Simulation summary

rVV10 run on VMoNbS₆ (space group #8), free-standing 2D crystal, 1L nanosheet finished: valence band maximum below the vacuum level = 5.99 eV
BEEF-vdW run on Hf₃RuPd₂, (110)-oriented film, approximately 9 Å thick finished: workfunction = 4.19 eV
SevenNet-l3i5 (machine-learned potential) run on Hf₂WSi₂ (space group #127) finished: C44 = 86.65 GPa, Hill-averaged Poisson ratio = 0.315, vL (polycrystal) = 4.726 km/s, speed of sound (shear waves, polycrystal) = 2.455 km/s, Debye characteristic temperature from elastic data = 319.5 K
HSE12s run on Nb₂Cr₃Mo (space group #166) finished: near-Fermi-level density of states (DOS, window half-width ≈ 0.4 eV) = 0.643 states/eV per atom, energy relative to the composition-weighted average of NbCr₂ and NbMo₂ in their Fd-3m forms = 12.85 meV per atom
r²SCAN run on HfNi₃Ge₂ (space group #194), neutral germanium-on-nickel antisite (Ge_Ni) (11-fold site), relative to the pure elements, supercell of 36 atoms finished: E_form = 1.85 eV
MACE-MPA-0 (machine-learned potential) run on CdGe₂O₅ (010) (space group #2), 9.9 Å thick (remark: doubtful) finished: surface energy = 0.93 J/m²
GGA-PBEsol run on MgPtGa₃ (100) (space group #107), 7.6 Å thick finished: computed band gap = 0.00 eV
r²SCAN run on ordered Ta₀.₅Nb₀.₅W (110) (space group #225), 11.3 Å thick finished: near-Fermi-level density of states (DOS, window half-width ≈ 0.2 eV) = 0.770 states/eV per atom
GGA-PBEsol run on Zn15CdS10Te6 (space group Cm), close pair finished: defect–defect interaction energy (negative if attractive) = -0.014 eV
r²SCAN run on ordered Cd₀.₂₅Hg₀.₅Zn₀.₂₅S (100) (space group #121), 11.5 Å thick finished: valence band maximum below the vacuum level = 6.51 eV
r²SCAN run on BaTiO3 (space group C2221), Lu substituting for Ba (site 1 of 2), 1 in 6 (remark: doubtful: the result may have an error that comes from the set-up or the analysis) finished: avg. dopant–NN distance (12 neighbors) = 2.789 Å
r2SCAN+SOC run on Ni₂AuSn₄ (space group #166), zinc substitutional on gold (Zn_Au), 1-in-4 replacement (remark: doubtful: it includes the strain energy of another functional's geometry) finished: substitution energy = 0.43 eV